{"compound": "reaction Mo((CH3)3CN)2(N(CH3)2)2* → Mo((CH3)3CN)(N(CH3)2)2* + (CH3)3CN* on Mo(110) precovered with 3.4 C2H5 per nm²", "system": "1.75 nm² cell", "method": "harmonic transition-state theory on r2SCAN+rVV10//rev-vdW-DF2", "remark": "the same calculation in rev-vdW-DF2 missed its lab check on clean surfaces' barriers; may be too fast, as any rise to the separated fragments isn't counted", "log10(sr) at 300 °C, with sr the reactive sticking coefficient without blocking by the layer": 0.0}